{"compound": "otherwise clean Si0.5Ge0.5(001)-2×1, strained to the lattice of Si (−2.0%)", "system": "reaction SiH2Cl* → SiH2* + Cl* (decomposition of an adsorbed fragment; the group's Cl moves to a surface Si atom that is three or more bonds from its site, and its Si atom bonds to a surface Ge atom that is two bonds from its site) at the two atoms of one dimer (Si-SiH2Cl and Si-Cl), 2.36 nm² cell", "method": "r²SCAN+rVV10", "remark": "one random arrangement of the alloy; the reference surface relaxed to a lower form", "zero-point energy correction to the activation energy [eV]": -0.02}
{"compound": "Si(001) 2×1 surface without co-adsorbates", "system": "reaction BH2* → BH* + H* (decomposition of an adsorbed fragment; the group's H moves to a surface Si atom that is three or more bonds from its site, and its B atom bonds to a surface Si atom that is two bonds from its site) at the two atoms of one dimer (Si-BH2 and Si-H), in-plane supercell area 2.36 nm²", "method": "r²SCAN+rVV10", "remark": "a bare dimer is flat rather than buckled in some state; a structure isn't fully relaxed; its electronic state is in doubt; the surface rearranged as it relaxed", "zero-point energy correction to the activation energy [eV]": -0.12}